monoclinic Ta6Mo in C2/m, (31-1) surface plane | r2SCAN | surface energy 2.65 J/m²
Ca3ZnO in Cmcm, (110) surface | r2SCAN | surface energy 0.53 J/m²
cubic KTaO3 (potassium tantalate) in Pm-3m, (211) surface plane | r2SCAN | surface energy 1.07 J/m²
tetragonal K3Ag9Sb4S12 in I-4, (211) surface plane | r2SCAN | surface energy 0.27 J/m²
rhombohedral MgZr3Co8 in R3m, (10-11) surface plane | r2SCAN | surface energy 2.20 J/m²
orthorhombic Sn2Sb2Se5 in Pnma, (100) surface plane | r2SCAN | surface energy 0.09 J/m²
V2GaN in P63/mmc, (10-11) surface | r2SCAN | surface energy 1.79 J/m²
tetragonal LiZrIn6 in P4/mmm, (100) surface plane | r2SCAN | surface energy 0.66 J/m²
BaTe3 in P-421m, (201) surface | r2SCAN (remark: perhaps lowered by a distortion) | surface energy 0.33 J/m²
B2F4 in P21/c, (110) surface | r2SCAN+rVV10 | surface energy 0.17 J/m²
chalcopyrite BeSnAs2, (111) surface plane | r2SCAN (remark: may be polar) | surface energy 0.93 J/m²
LiNi2Si in Fm-3m, (111) surface, no spin | r2SCAN | surface energy 1.50 J/m²